Computed values

## ScMo$_5$ intermetallic in #12, +1.5% (001) biaxial strain
WC results
density of states within about 0.2 eV of the Fermi level: 0.682 states/eV per atom
energy relative to the unstrained cell: 8.947 meV/atom
mean in-plane stress, positive in tension: 5.803 GPa

## ZrTi$_2$Ga$_4$ intermetallic in #139
r2SCAN meta-GGA results
density of states within about 0.2 eV of the Fermi level: 0.619 states/eV per atom

## Nb3In in Pm-3n, at 6 GPa
SG4 results
density of states within about 0.2 eV of the Fermi level: 1.499 states/eV per atom

## Mn$_5$Ga intermetallic in #65
WC results
density of states within about 0.2 eV of the Fermi level: 0.997 states/eV per atom
spin polarisation near the Fermi level: 37.60 %
largest spin moment on one atom: 2.494 μB

## Mg$_3$ZrIr$_4$ intermetallic in #123, keeping the Mg$_3$TaIr$_4$ lattice
rev-vdW-DF2 results
density of states within about 0.2 eV of the Fermi level: 0.344 states/eV per atom

## ordered In0.75Al0.25Bi in R3m, at the lattice parameters of In3AlSb4
DFT (PBEsol) results
density of states within about 0.2 eV of the Fermi level: 0.051 states/eV per atom

## HfMo intermetallic in #35
MS2 results
density of states within about 0.2 eV of the Fermi level: 1.089 states/eV per atom

## Hf$_2$Ir intermetallic in #140
DFT (PBEsol) results
density of states within about 0.2 eV of the Fermi level: 0.966 states/eV per atom
Drude plasma energy (mean over directions): 3.478 eV
Drude plasma energy (in the basal plane): 3.552 eV
Drude plasma energy (along c): 3.324 eV
resistivity times mean free path, ρλ (mean over directions): 14.31 10⁻¹⁶ Ω m²
resistivity times mean free path, ρλ (in the basal plane): 14.30 10⁻¹⁶ Ω m²

## hafnium zinc aluminum nitride Hf$_4$ZnAlN$_2$ in #187
SCAN+rVV10 results
density of states within about 0.2 eV of the Fermi level: 0.286 states/eV per atom

## GaAl2PBi2 in P3m1
DFT (PBEsol) results
density of states within about 0.2 eV of the Fermi level: 0.096 states/eV per atom
shear modulus (Hill average): 24.17 GPa
Young's modulus (Hill average): 62.38 GPa
elastic constant C11: 81.98 GPa
elastic constant C12: 35.07 GPa
elastic constant C13: 27.58 GPa

## Lu3Al in Pm-3m, on the lattice of La3Al
HSE12s results
density of states within about 0.2 eV of the Fermi level: 0.838 states/eV per atom
mean Fermi velocity: 4.696 10⁵ m/s

## SnPb3CGe3 in P3m1
PBEsol+SOC results
density of states within about 0.2 eV of the Fermi level: 0.249 states/eV per atom

## MgRhZn intermetallic in #74, keeping the MgAgZn lattice
WC results
density of states within about 0.2 eV of the Fermi level: 0.792 states/eV per atom

## hafnium zirconium niobium nitride Hf$_2$ZrNbN$_4$ in #47
r2SCAN meta-GGA results
density of states within about 0.2 eV of the Fermi level: 0.331 states/eV per atom

## nickel digermanide in #225, keeping the NiSi$_2$ lattice
rSCAN results
density of states within about 0.2 eV of the Fermi level: 0.286 states/eV per atom
mean Fermi velocity: 8.460 10⁵ m/s
largest spin moment on one atom: 0.000 μB

## Sc2HfIr2 in P-3m1, +2.25% uniaxial strain along [11-20], other dimensions held
BLYP results
density of states within about 0.2 eV of the Fermi level: 0.632 states/eV per atom
energy relative to the unstrained cell: 6.386 meV/atom
uniaxial stress, positive in tension: 4.236 GPa

## gadolinium scandium carbide Gd$_3$ScC in #221
HSE06 hybrid DFT results
density of states within about 0.2 eV of the Fermi level: 0.771 states/eV per atom
spin polarisation near the Fermi level: 45.03 %
shear modulus (Hill average): 28.19 GPa
Young's modulus (Hill average): 74.04 GPa
elastic constant C11: 125.2 GPa
elastic constant C12: 36.54 GPa

## NbTa$_3$CN$_3$ in #156
DFT (PBEsol) results
density of states within about 0.2 eV of the Fermi level: 0.342 states/eV per atom
shear modulus (Hill average): 224.7 GPa
Young's modulus (Hill average): 552.3 GPa
elastic constant C11: 621.0 GPa
elastic constant C12: 210.7 GPa
elastic constant C13: 142.6 GPa

## TaNi$_5$ intermetallic in #65, -2.25% (001) biaxial strain
r2SCAN meta-GGA results
density of states within about 0.2 eV of the Fermi level: 0.772 states/eV per atom
energy relative to the unstrained cell: 11.85 meV/atom
mean in-plane stress, positive in tension: -7.500 GPa

## SnGeSi in #164, +4.5% (0001) biaxial strain
HSEsol results
density of states within about 0.2 eV of the Fermi level: 0.038 states/eV per atom

## D022 VNi$_3$, +1.6% uniaxial strain parallel to [001]
HSE06 hybrid DFT results
density of states within about 0.2 eV of the Fermi level: 0.366 states/eV per atom
mean Fermi velocity: 4.490 10⁵ m/s
energy relative to the unstrained cell: 1.927 meV/atom
uniaxial stress, positive in tension: 3.699 GPa

## VW$_2$ intermetallic in #139, +4.5% shear, axes [001] and [110]
r²SCAN+SOC results
density of states within about 0.2 eV of the Fermi level: 0.446 states/eV per atom
mean Fermi velocity: 6.544 10⁵ m/s
energy relative to the unstrained cell: 8.596 meV/atom
shear stress: 4.220 GPa

## Ta$_2$VCo$_2$Cu intermetallic in #12
HSE06 hybrid DFT results
density of states within about 0.2 eV of the Fermi level: 0.637 states/eV per atom
shear modulus (Hill average): 101.8 GPa
Young's modulus (Hill average): 267.3 GPa
Poisson's ratio (Hill average): 0.312
longitudinal speed of sound in a polycrystal: 5.467 km/s
transverse speed of sound in a polycrystal: 2.856 km/s

## Ga$_3$BNSb$_3$ in #8
DFT (PBEsol) results
density of states within about 0.2 eV of the Fermi level: 0.268 states/eV per atom
shear modulus (Hill average): 22.47 GPa
Young's modulus (Hill average): 59.50 GPa
Poisson's ratio (Hill average): 0.324
longitudinal speed of sound in a polycrystal: 3.860 km/s
transverse speed of sound in a polycrystal: 1.969 km/s

## HfAu2 in I4/mmm
r2SCAN meta-GGA results
density of states within about 0.2 eV of the Fermi level: 0.488 states/eV per atom
mean Fermi velocity: 3.248 10⁵ m/s
Drude plasma energy (mean over directions): 3.175 eV
Drude plasma energy (in the basal plane): 3.332 eV
Drude plasma energy (along c): 2.836 eV
resistivity times mean free path, ρλ (mean over directions): 20.43 10⁻¹⁶ Ω m²

## CaMgAgAuGa in #20
HSE06 hybrid DFT results
density of states within about 0.2 eV of the Fermi level: 0.389 states/eV per atom

## AlCu$_3$ intermetallic in #47
DFT-LDA results
density of states within about 0.2 eV of the Fermi level: 0.277 states/eV per atom
mean Fermi velocity: 10.56 10⁵ m/s

## LaCoGa$_5$ intermetallic in #123
HSE06 hybrid DFT results
density of states within about 0.2 eV of the Fermi level: 0.277 states/eV per atom

## tantalum tungsten molybdenum carbide Ta$_2$WMoC$_4$ in #156, keeping the Ta$_2$WMoN$_4$ lattice
MS-PBEl results
density of states within about 0.2 eV of the Fermi level: 0.583 states/eV per atom

## TiMoCo$_6$ intermetallic in #123
vdW-DF-cx results
density of states within about 0.2 eV of the Fermi level: 0.926 states/eV per atom

## WC-type molybdenum phosphide
optB88-vdW results
density of states within about 0.2 eV of the Fermi level: 0.414 states/eV per atom
mean Fermi velocity: 5.897 10⁵ m/s

## MnCoPtNi in Pmmm, -0.75% biaxial strain in the (001) plane
WC results
density of states within about 0.2 eV of the Fermi level: 1.327 states/eV per atom
mean Fermi velocity: 2.506 10⁵ m/s
spin polarisation near the Fermi level: -2.54 %
largest spin moment on one atom: 3.189 μB